Simulation summary

r2SCAN on HSE06 geometries run on α-quartz silica in No. 154, complex of sulfur incorporated on the oxygen sublattice and sulfur incorporated on the oxygen sublattice, charge +1, spin 1/2, about C2 symmetry, nucleus: O with 2 Si at 1.59 to 1.63 Å, 3.17 Å from the atom with the most spin, mean of 2 alike (remark: in a test radical the isotropic part was over 25% off the all-electron value) finished: isotropic ¹⁷O hyperfine coupling a = -0.44 MHz, axial ¹⁷O hyperfine coupling b (A∥ = a + 2b) = -0.99 MHz
r2SCAN run on C-for-Si substitution in the near-interface region of the SiO2/4H-SiC(11-20) stack, 0.6 Å into the amorphous SiO2 from interface 2, at a site bonded to 1 C + 3 O, Fermi level at the VBM of 4H-SiC, against graphite and Si (remark: one site in one model; involves a charge that breaks a bond of the interface's own; not checked against measurements) finished: formation energy (charge -1) = 7.41 eV